The aluminum–carbon complex (Al_Si–C_Si) in β-CSi (3C polytype, charge -1, Cs symmetry) was studied in RPBE at r2SCAN's lattice, where its average C–C bond length over 4 bonds to the defect C equals 1.665 angstrom.
Within LDA, Si-doped wurtzite Zn0.67Mg0.33O with Si on 2.08% of cation sites and charge-compensating vacancies on 2.08% of cation sites (stress-free, one quasi-random Zn30Mg16SiO48 cell) (remark: not checked against measurements) is found to have an a lattice parameter of 3.204 angstrom and a cell parameter c of 5.107 angstrom.
The removal of one surface atom as CF2(g) on diamond(111), with one H on each top C atom, after adsorbing 2.3 HF per nm² (0.88 nm² cell) was studied in HSE06//r2SCAN+rVV10 (remark: not checked against measurements; a rebuilt layer, which a real surface needn't reach; an upper bound), where its removal energy of the most easily removed site found, with surface species providing any ligands equals 5.97 eV.
A C atom (bonded to 3 H and C; C-C 1.47 Å) of intact adsorbed acetylacetone (enol) on AlN(0001) with 75% F coverage relative to the top-layer Al sites (coverage 1.00 per nm²) was studied in r2SCAN+rVV10 (remark: the slab has an unscreened polarization field; a bond of the surface opens), where its C-H bond length (min) equals 1.09 angstrom, its largest bonded C–H distance equals 1.10 angstrom and its z − z(top heavy atom of the adsorbate-free surface) equals 1.8 angstrom.